The (0 0 1) surface plane of lanthanum niobate (LaNbO4) [I4_1/a] (8.6-Å-thick slab) was studied in DFT (PBEsol), where its mean NN distance equals 1.950 Å, its extent of the slab's atomic coordinates along the surface normal equals 7.466 Å and its shortest interatomic distance equals 1.823 Å.

Within DFT (PBEsol), the (1 0 0) surface plane of silicon dioxide (SiO2) [I4_1/amd] (5.3-Å-thick slab) is found to have a mean NN distance of 1.689 Å, an extent of the slab's atomic coordinates along the surface normal of 4.100 Å and a shortest interatomic distance of 1.630 Å.

A sheet of SnPtSe4 [P2/c] (1 layer) was studied in HSE06 hybrid DFT, where its computed smallest direct gap equals 2.057 eV.

Within PET-OMat-S (machine-learned potential), the (11-20) surface plane of hexagonal antiperovskite NaBa3N (8.3-Å-thick slab) is found to have a surface energy σ of 0.10 J m-2.